Calculated properties

4H-SiC:Sb (P63mc, [Sb] = 3.0×10²¹ cm⁻³, 6.25% of Si sites), periodic supercell, dopant charge state q = 0, k site next to 4 C, undoped r2SCAN cell parameters, site point group 3m, SOC not included by HSE06 on r2SCAN geometries (remark: not checked against measurements; another form is close in energy, and other methods may prefer it) → ratio of free-electron concentration to dopant concentration 1
wz-CoO(0001) with 5.7 bridging OH nm⁻², as a model of the native oxide on cobalt, reaction MoOF4 → MoOF3* + F*, A = 1.40 nm² per cell by HSE06-D3(BJ)//r2SCAN+rVV10 (remark: r2SCAN+rVV10 missed its lab check on barriers; a higher saddle may lie on the way; includes a rearrangement of the surface; other bonds change too) → surface reaction barrier starting from the adsorbed state 0.75 eV
AlCl₃ on a fluorinated bixbyite In₂O₃(111) slab with 10.1 surface F per nm², molecular adsorbate, areal density 0.56 nm⁻² by rev-vdW-DF2//r2SCAN+rVV10 (remark: not checked against measurements; one of several forms of this termination; counts from the monomer, though the vapour can be largely dimers; a bond of the surface opens) → E_slab+ads − E_slab − E_ads,free -2.45 eV
free-standing 2H-WSe₂ monolayer with an Se interstitial inside the layer by r2SCAN+rVV10 (remark: the same atoms are lower as another defect; not checked against measurements) → binding energy of the free neutral atom to the sheet (positive if bound) -3.41 eV